Calculated properties

formula, space group, system, theory, remark, surface energy γ [J/m²]
orthorhombic Mg2Cd3Te5(100) surface, Imm2, slab thickness = 6.9 Å, HISS, doubtful: it includes the strain energy of another functional's geometry, 0.34